Relaxed structures from a DFT study of interstitial H next to interstitial H in HfO2 (Pca21)

They can include metastable forms, forms that only their symmetry keeps from distorting, and reference structures, such as a clean host or a free molecule. Many lattices were held, and may come from another functional. Learned potentials proposed many of the starting structures, and made any amorphous part.

A supercell with the defect (2 H, 32 Hf and 64 O atoms, charge -2), relaxed in r2SCAN:
98
Lattice="10.4922 0 0 0 5.0301 10.1176 5.2461 -10.0602 0" pbc="T T T"
Hf 5.44 -8.912 0.039
Hf 8.057 -6.21 0.018
Hf 13.324 -6.225 -0.001
Hf 5.437 -3.843 0.013
Hf 8.072 -1.175 0.029
O 9.289 -4.838 1.226
O 11.888 -5.269 1.257
O 6.668 -5.209 1.286
O 4.039 -4.857 1.254
O 1.462 -0.191 1.298
O 6.657 -0.212 1.3
O 4.058 0.188 1.264
O 9.326 0.152 1.292
O 11.169 -2.869 1.589
O 3.37 -2.206 1.732
O 5.952 -7.876 1.819
O 8.568 -7.198 1.832
O 5.926 -2.857 1.838
O 8.576 -2.179 1.798
O 11.169 -7.912 1.855
O 13.813 -7.196 1.854
Hf 12.889 -3.854 2.445
Hf 5.072 -6.192 2.53
Hf 7.689 1.162 2.533
Hf 10.31 -6.184 2.556
Hf 7.703 -3.837 2.55
Hf 10.4 -1.297 2.614
Hf 5.027 -1.17 2.559
Hf 2.448 1.18 2.577
O 8.988 -4.939 3.715
O 6.401 -5.198 3.809
O 11.691 -5.091 3.841
O 3.779 -4.791 3.782
O 12.142 -2.507 3.797
O 6.412 -0.193 3.822
O 1.115 -0.073 3.839
O 3.759 0.14 3.822
O 9.036 0.17 3.807
O 9.599 -2.323 4.223
O 12.397 -7.878 4.348
O 7.149 -7.836 4.344
O 15.015 -7.156 4.343
O 7.068 -2.837 4.344
O 9.792 -7.215 4.354
O 4.408 -2.198 4.413
Hf 8.039 -6.166 5.049
Hf 13.249 -6.174 5.044
Hf 8.028 -1.172 5.048
Hf 5.379 -3.858 5.06
Hf 5.386 1.159 5.083
Hf 10.635 1.234 5.1
Hf 2.636 -1.282 5.155
Hf 10.829 -3.651 5.269
H 12.683 -3.338 5.716
H 11.167 -1.844 5.74
O 6.647 -5.204 6.328
O 14.51 -4.85 6.334
O 9.272 -4.799 6.271
O 6.666 -0.202 6.34
O 4.049 0.178 6.336
O 9.293 0.165 6.308
O 11.861 -5.354 6.375
O 11.958 -0.025 6.366
O 8.599 -2.184 6.85
O 8.583 2.839 6.837
O 5.922 -2.866 6.895
O 5.933 2.126 6.916
O 0.724 2.217 6.898
O 3.352 2.895 6.858
O 3.245 -2.048 7.118
O 11.022 -3.179 7.423
Hf 10.333 -6.171 7.574
Hf 15.566 -6.191 7.595
Hf 7.71 -3.863 7.579
Hf 12.948 -3.89 7.621
Hf 5.087 -1.157 7.62
Hf 10.374 -1.222 7.577
Hf 2.524 1.211 7.603
Hf 7.707 1.171 7.589
O 9.1 -4.846 8.841
O 11.77 -0.254 8.842
O 9.114 0.143 8.798
O 11.77 -5.307 8.905
O 6.484 -5.242 8.866
O 14.377 -4.835 8.873
O 6.489 -0.202 8.872
O 3.889 0.215 8.874
O 9.771 2.825 9.339
O 7.203 -2.882 9.403
O 7.205 2.129 9.434
O 1.943 2.152 9.383
O 4.562 2.86 9.383
O 4.607 -2.153 9.472
O 9.816 -2.127 9.486
O 12.507 -2.949 9.562
Hf 10.659 1.124 10.03
Hf 10.699 -3.856 10.093
Hf 2.814 3.854 10.117

A supercell with the defect (2 H, 32 Hf and 64 O atoms, charge -2), relaxed in HSE06:
98
Lattice="10.4922 0 0 0 5.0301 10.1176 5.2461 -10.0602 0" pbc="T T T"
Hf 5.44 -8.91 0.045
Hf 8.059 -6.214 0.024
Hf 13.324 -6.227 0.009
Hf 5.435 -3.84 0.019
Hf 2.816 -1.18 0.004
Hf 8.071 -1.176 0.037
O 9.304 -4.854 1.225
O 11.903 -5.255 1.264
O 6.68 -5.199 1.289
O 4.052 -4.868 1.259
O 1.478 -0.177 1.294
O 6.677 -0.198 1.307
O 9.343 0.138 1.293
O 4.076 0.172 1.265
O 11.178 -2.859 1.586
O 3.375 -2.215 1.724
O 5.959 -7.866 1.806
O 11.178 -7.901 1.844
O 8.578 -7.213 1.817
O 13.822 -7.209 1.842
O 5.932 -2.845 1.826
O 8.584 -2.194 1.787
Hf 5.071 -6.198 2.538
Hf 12.889 -3.848 2.46
Hf 7.689 1.167 2.545
Hf 10.307 -6.188 2.563
Hf 7.697 -3.833 2.557
Hf 10.397 -1.303 2.621
Hf 5.026 -1.174 2.568
Hf 2.446 1.182 2.582
O 8.961 -4.965 3.703
O 6.382 -5.187 3.813
O 11.676 -5.083 3.848
O 3.765 -4.806 3.786
O 12.141 -2.5 3.8
O 6.396 -0.182 3.827
O 1.099 -0.062 3.832
O 3.743 0.127 3.822
O 9.018 0.153 3.809
O 9.597 -2.334 4.22
O 12.388 -7.866 4.339
O 7.14 -7.826 4.33
O 9.782 -7.229 4.343
O 15.004 -7.171 4.333
O 7.06 -2.827 4.332
O 4.4 -2.211 4.399
Hf 8.037 -6.172 5.056
Hf 13.248 -6.177 5.055
Hf 5.377 -3.855 5.068
Hf 8.028 -1.178 5.057
Hf 5.389 1.165 5.095
Hf 10.637 1.235 5.108
Hf 2.64 -1.282 5.158
Hf 10.833 -3.643 5.279
H 12.69 -3.343 5.71
H 11.168 -1.827 5.733
O 6.658 -5.193 6.33
O 14.519 -4.858 6.338
O 9.285 -4.81 6.269
O 6.682 -0.191 6.345
O 4.065 0.171 6.341
O 9.307 0.156 6.311
O 11.869 -5.349 6.387
O 11.975 -0.014 6.362
O 8.608 -2.194 6.84
O 8.593 2.829 6.829
O 3.365 2.884 6.848
O 5.931 -2.854 6.882
O 5.944 2.136 6.906
O 0.735 2.23 6.884
O 3.257 -2.056 7.101
O 11.031 -3.17 7.408
Hf 10.337 -6.171 7.579
Hf 15.567 -6.196 7.603
Hf 7.712 -3.86 7.585
Hf 12.947 -3.884 7.625
Hf 5.088 -1.161 7.629
Hf 10.371 -1.224 7.585
Hf 2.527 1.214 7.609
Hf 7.708 1.176 7.599
O 9.092 -4.854 8.841
O 11.758 -0.242 8.845
O 9.105 0.135 8.803
O 11.759 -5.295 8.915
O 6.474 -5.231 8.867
O 14.366 -4.846 8.876
O 6.479 -0.191 8.876
O 3.878 0.205 8.878
O 9.764 2.815 9.329
O 7.195 -2.871 9.388
O 7.196 2.14 9.424
O 1.935 2.164 9.371
O 4.554 2.849 9.371
O 12.498 -2.934 9.547
O 4.598 -2.163 9.461
O 9.807 -2.139 9.471
Hf 10.659 1.129 10.041
Hf 10.703 -3.851 10.106

A supercell with the defect (2 H, 32 Hf and 64 O atoms, charge -2), relaxed in PBEsol:
98
Lattice="10.4922 0 0 0 5.0301 10.1176 5.2461 -10.0602 0" pbc="T T T"
Hf 5.441 -8.914 0.039
Hf 8.058 -6.21 0.014
Hf 5.437 -3.843 0.01
Hf 8.075 -1.174 0.03
O 9.286 -4.838 1.231
O 11.884 -5.273 1.259
O 6.665 -5.212 1.289
O 4.036 -4.855 1.257
O 1.459 -0.193 1.304
O 6.654 -0.215 1.304
O 4.055 0.19 1.269
O 9.325 0.152 1.298
O 11.168 -2.874 1.587
O 3.37 -2.204 1.734
O 5.952 -7.879 1.819
O 8.569 -7.196 1.832
O 5.926 -2.859 1.837
O 8.579 -2.179 1.8
O 11.17 -7.914 1.852
O 13.814 -7.195 1.851
Hf 12.887 -3.857 2.441
Hf 5.072 -6.191 2.527
Hf 7.702 -3.839 2.547
Hf 7.689 1.161 2.531
Hf 10.309 -6.184 2.554
Hf 10.403 -1.3 2.616
Hf 5.026 -1.17 2.56
Hf 2.45 1.177 2.577
O 8.998 -4.928 3.723
O 6.408 -5.203 3.812
O 11.698 -5.094 3.844
O 3.784 -4.788 3.783
O 12.131 -2.511 3.792
O 6.418 -0.195 3.826
O 1.123 -0.08 3.848
O 3.767 0.144 3.828
O 9.043 0.177 3.812
O 9.6 -2.313 4.233
O 12.395 -7.879 4.345
O 7.149 -7.84 4.345
O 15.016 -7.153 4.342
O 7.069 -2.838 4.341
O 9.79 -7.212 4.352
O 4.406 -2.196 4.409
Hf 8.039 -6.164 5.046
Hf 13.252 -6.171 5.04
Hf 8.028 -1.168 5.047
Hf 5.38 -3.858 5.057
Hf 5.385 1.158 5.08
Hf 10.634 1.232 5.098
Hf 2.631 -1.289 5.159
Hf 10.829 -3.656 5.263
H 12.7 -3.332 5.702
H 11.179 -1.839 5.73
O 6.643 -5.206 6.331
O 9.269 -4.798 6.277
O 14.508 -4.847 6.337
O 6.66 -0.201 6.344
O 4.042 0.18 6.341
O 9.287 0.168 6.313
O 11.86 -5.351 6.377
O 11.947 -0.031 6.376
O 8.596 -2.18 6.849
O 8.583 2.844 6.835
O 5.922 -2.867 6.892
O 5.931 2.128 6.913
O 0.724 2.214 6.898
O 3.35 2.898 6.855
O 3.242 -2.047 7.119
O 11.019 -3.179 7.41
Hf 10.329 -6.167 7.572
Hf 15.563 -6.19 7.592
Hf 7.707 -3.863 7.577
Hf 12.945 -3.892 7.62
Hf 5.084 -1.155 7.618
Hf 10.373 -1.219 7.574
Hf 2.523 1.211 7.602
Hf 7.703 1.173 7.587
O 9.1 -4.843 8.847
O 11.771 -0.255 8.846
O 9.113 0.143 8.801
O 11.77 -5.308 8.909
O 6.484 -5.243 8.871
O 14.377 -4.834 8.878
O 6.489 -0.203 8.876
O 3.889 0.216 8.878
O 9.77 2.825 9.337
O 7.202 -2.885 9.402
O 1.942 2.15 9.385
O 7.205 2.128 9.432
O 4.56 2.862 9.381
O 4.607 -2.153 9.47
O 9.816 -2.128 9.481
O 12.504 -2.949 9.556
Hf 10.659 1.121 10.027
Hf 10.699 -3.859 10.094
Hf 13.326 -1.195 10.113
Hf 2.814 3.855 10.116

A supercell with the defect (2 H, 32 Hf and 64 O atoms, charge -2), relaxed in RPBE:
98
Lattice="10.4922 0 0 0 5.0301 10.1176 5.2461 -10.0602 0" pbc="T T T"
Hf 5.441 -8.914 0.032
Hf 8.056 -6.207 0.008
Hf 5.439 -3.844 0.004
Hf 8.074 -1.173 0.02
O 11.868 -5.288 1.245
O 4.022 -4.843 1.244
O 9.268 -4.817 1.225
O 6.653 -5.224 1.278
O 1.441 -0.207 1.3
O 6.631 -0.232 1.29
O 4.034 0.209 1.262
O 9.306 0.171 1.288
O 11.154 -2.882 1.592
O 3.362 -2.191 1.744
O 5.937 -7.894 1.841
O 8.562 -2.156 1.816
O 11.152 -7.932 1.876
O 8.551 -7.173 1.857
O 13.796 -7.174 1.877
O 5.915 -2.877 1.86
Hf 12.887 -3.862 2.425
Hf 5.073 -6.186 2.518
Hf 10.312 -6.181 2.545
Hf 7.71 -3.84 2.541
Hf 7.688 1.158 2.518
Hf 10.402 -1.289 2.604
Hf 5.026 -1.166 2.551
Hf 2.452 1.176 2.572
O 9.038 -4.892 3.734
O 6.432 -5.216 3.799
O 11.715 -5.11 3.828
O 3.799 -4.768 3.772
O 12.137 -2.524 3.794
O 6.435 -0.211 3.813
O 1.14 -0.091 3.845
O 3.785 0.158 3.821
O 9.063 0.195 3.8
O 9.603 -2.302 4.235
O 7.168 -7.854 4.368
O 9.809 -7.192 4.372
O 15.036 -7.13 4.362
O 7.081 -2.852 4.364
O 4.417 -2.179 4.436
O 7.166 2.16 4.366
Hf 8.046 -6.156 5.035
Hf 13.252 -6.172 5.028
Hf 5.381 -3.861 5.048
Hf 8.031 -1.163 5.038
Hf 5.382 1.152 5.067
Hf 10.635 1.232 5.088
Hf 10.824 -3.665 5.249
Hf 2.625 -1.298 5.161
H 12.692 -3.331 5.709
H 11.174 -1.86 5.739
O 6.631 -5.22 6.321
O 9.254 -4.782 6.273
O 14.495 -4.836 6.326
O 6.643 -0.216 6.332
O 4.025 0.185 6.327
O 9.273 0.18 6.302
O 11.846 -5.361 6.356
O 11.931 -0.04 6.37
O 5.901 -2.886 6.917
O 8.579 -2.163 6.87
O 5.911 2.109 6.933
O 0.705 2.194 6.921
O 3.331 2.915 6.872
O 8.566 2.858 6.852
O 3.218 -2.033 7.15
O 11.004 -3.193 7.433
Hf 10.327 -6.17 7.567
Hf 15.562 -6.187 7.582
Hf 7.705 -3.865 7.57
Hf 12.945 -3.896 7.614
Hf 5.084 -1.153 7.609
Hf 10.379 -1.222 7.563
Hf 2.521 1.209 7.593
Hf 7.703 1.169 7.576
O 9.107 -4.833 8.842
O 11.784 -0.27 8.836
O 9.124 0.153 8.789
O 6.494 -5.256 8.862
O 11.783 -5.325 8.892
O 14.392 -4.819 8.867
O 6.502 -0.218 8.863
O 3.903 0.231 8.867
O 7.218 -2.901 9.425
O 1.958 2.132 9.401
O 7.221 2.111 9.449
O 9.782 2.841 9.351
O 4.575 2.879 9.401
O 4.624 -2.135 9.492
O 9.835 -2.108 9.51
O 12.523 -2.974 9.587
Hf 10.658 1.12 10.015
Hf 10.694 -3.862 10.084
Hf 13.324 -1.196 10.103
Hf 2.81 3.856 10.11
